Crystal & Space group & Case & Method & Remark & Result \\
\hline
gaseous YCl2(NEtMe)⁺ & - & doublet, rearranged, cation of: dichloro(ethylmethylamido)yttrium & ωB97X-D3(BJ) & - & zero point energy (ZPE) 3.022 eV \\
nitrogen vacancy near the Si4O5N2/Si(001) interface & - & interface 1, depth 0.4 Å into a-Si4O5N2, 3 silicon neighbors & HSE06 hybrid DFT & one site in one model; the defect moves or rebonds away from this site & total spin magnetisation in charge state +1 0.00 μ_B; smallest Si-Si interatomic distance across the vacant site (charge state +1) 2.52 Å \\
amorphous SiO2 containing one OH for every six silicon atoms (simulated as Si36O75H6) & - & one HF molecule, in the ring of 11 Si and 11 O forming one cell's limiting constriction, whose centre lies 1.67 Å from the nearest atom of the undistorted network, shortest contact 1.47 Å for H···O & rev-vdW-DF2 on r²SCAN+rVV10 geometries & not checked against measurements; the glass is a bond-switching model & ETS − E_gas for permeation (TS: highest point of the easiest path through the glass, gas: free-gas reference state) 0.27 eV; diffusion activation energy ED (maximum along the most favourable pathway through the glass, measured from the most stable site) 0.99 eV \\
Sc3Cu4Ge4 & Immm, No. 71 & r²SCAN geometry, a < b < c setting & r²SCAN + Boltzmann transport with a constant relaxation time & this method missed its lab check on Hall coefficients for a constant mean free path; a component's sign depends on the scattering that is assumed; so anisotropic that a polycrystal's value can lie far from the mean & ordinary Hall coefficient R0 at 295 K in a weak field parallel to a (negative for electron-like carriers) 5.71 ×10⁻¹⁰ m³/C; ordinary RH at 295 K (H ∥ b, low-field limit, negative if electron-like) -2.06 ×10⁻¹⁰ m³/C; normal Hall coefficient at 295 K in a weak magnetic field parallel to c (negative for n-type conduction) 10.2 ×10⁻¹⁰ m³/C; direction-averaged initial slope dρ_H/dB of the ordinary Hall resistivity at 295 K (negative if electron-like) 4.63 ×10⁻¹⁰ m³/C \\
gas-phase dissociative electron attachment e⁻ + GaH2(NMe2) → GaH(NMe2)⁻ + H & - & - & CCSD(T)//ωB97X-D3(BJ) & not checked against measurements & 0 K thermochemical limit for the reaction 2.18 eV \\
a 6-atom Cu cluster on Mo(110), with half a layer of O in threefold hollows (2×1) & - & unreacted with the surface & RPBE & the same calculation in r2SCAN+rVV10 missed its lab check; a larger cell may hold a lower, longer shape & energy of the heaped or upright form less the flat-lying form -0.19 eV \\
SiH3SiH2SiH2* dissociation to SiH2SiH2* + SiH3* on Mo3Si(110)-Si & - & - & RPBE//rev-vdW-DF2 & an adsorbate has partly split & activation energy from the adsorbed reactant 0.29 eV \\
bare copper(111) & - & reaction C5H9O2* + H2O → tBuCOOH + OH* at a full inhibitor layer of pivalic acid (bound by tBuCOOH → C5H9O2* + ½ H2; 3.4 per nm²), 1.48 nm² supercell, gas pressure 10 Pa & transition-state theory on rev-vdW-DF2//r²SCAN+rVV10 & r2SCAN+rVV10 missed its lab check on layers' densities and losses; a higher saddle may lie on the way & log10(r_net / s⁻¹) per site at 150 °C, competing reactions neglected 0.5; log10(r_net / s⁻¹) per site at 250 °C, competing reactions neglected 1.6; log10(r_net / s⁻¹) per site at 350 °C, competing reactions neglected 2.3; log10(r_net / s⁻¹) per site at 450 °C, competing reactions neglected 2.7 \\
one Ta atom on free-standing monolayer GaS with one S vacancy in the upper face & - & - & rev-vdW-DF2 on r²SCAN+rVV10 geometries & the same calculation in r2SCAN+rVV10 missed its lab check; the top is a crossing of two electronic states & energy of the transition state for crossing the sheet, with the free atom as zero -2.25 eV; transition-state energy for passing through the sheet, relative to an adatom on the pristine sheet 0.94 eV \\
amorphous InGaZnO4 & - & Ga atom (bonded to 4 O; 3.93 Å from the defect) at an O vacancy (charge 0; the missing O was bonded to 2 In and 1 Ga; nearest metals In at 1.9 Å, In at 1.9 Å, Ga at 3.0 Å, In at 3.1 Å and Ga at 3.5 Å) & LAK on r²SCAN geometries & such values missed their lab check; a learned potential made the glass & ⁷¹Ga quadrupolar coupling constant C_Q -9.6 MHz \\
Cl-atom loss on electron ionization of gaseous ScHCl2 (products: ScHCl⁺ + Cl + 2 e⁻) & - & - & CCSD(T)//ωB97X-D3(BJ) & not checked against measurements & 0 K thermochemical limit for the reaction 12.26 eV \\
hydroxylated monoclinic ZrO2(-111), with 4.5 bridging OH per nm² & - & H2 adsorbed on a full inhibitor layer of acetic acid (bound by AcOH + OH* → C2H3O2* + H2O; 4.5 per nm²), 1.33 nm² cell, gas at 10 Pa & transition-state theory on optB88-vdW//r²SCAN+rVV10 & r2SCAN+rVV10 missed its lab check on layers' densities and losses & log10(equilibrium coverage) of the molecularly adsorbed species at 250 °C, as a fraction of sites and with reactions neglected -7.5 \\
hydroxylated monoclinic HfO2(-111), with 2.3 terminal OH and 2.3 bridging OH per nm² & - & N atom (bonded to N and C; accepting an H bond from O) of intact adsorbed benzotriazole, coverage 0.76 per nm² & PBEsol ΔSCF on r²SCAN+rVV10 geometries & not checked against measurements & core-level N 1s binding-energy shift (relative to N bonded to N and C in gaseous benzotriazole) -0.32 eV \\
the reaction NCCN* → CCN* + N* on Ru(10-15) & - & - & optB88-vdW//rev-vdW-DF2 & the same calculation in rev-vdW-DF2 missed its lab check & activation energy from the adsorbed reactant 0.97 eV \\
zinc-blende BN & - & C_B, 1×10²⁰ cm⁻³ defects in the -1 charge state, C displaced from the lattice site on relaxation, without phonon–carrier scattering & HSE06 (partly with r²SCAN force constants) + T-matrix and Boltzmann transport & the same calculation in r2SCAN missed its lab check on dopants that give free carriers; the defect's scattering is probably a little low & loss of lattice thermal conductivity (LTC) at 300 K 45 %; increase in thermal resistivity at 300 K 0.89 m K/kW \\
alpha-quartz SiO2 & P3221 & interstitial Si, net spin 0 μB at charge +4 and 1 μB at charge +3, in a metastable form at charge +3 & HSE06 hybrid DFT & one charge is never the lowest (negative U); an unsure charge correction; from an extrapolated curve; such values missed their lab check & E(q = +3, Req of q = +4) − E(q = +3, Req of q = +3) 3.19 eV \\